crystal	space group	method	remark	E_f [eV per atom]	experimental value
Cr3Co4	I4/mmm, No. 139	PET-OMat-S (machine-learned potential)	doubtful: it relaxed to a cell whose proportions differ from the given one's by over 8%	0.17	-
Sn3Se2Te	P2/m, No. 10	GGA-PBEsol	-	-0.38	-
TiWCo5NiAl4	Pmmm, No. 47	r²SCAN	doubtful: it includes the strain energy of another functional's geometry	-0.36	-
TaTi3C4	Pm-3m, No. 221	PET-MAD-S 1.6 (machine-learned potential)	-	-1.02	-
Pt2Cu7	P-31m, No. 162	r2SCAN+rVV10	-	-0.07	-
ilmenite-type NiTiO3	-	vdW-DF-cx	doubtful: it includes the strain energy of another functional's geometry	-2.28	formation enthalpy = -1202.4 kJ/mol, or -2.4924 eV/atom (298 K)
La6MoO12	R-3, No. 148	LDA	doubtful: it includes the strain energy of another functional's geometry	-3.49	-
SiH3BrClF	Pnma, No. 62	rVV10	-	-0.63	-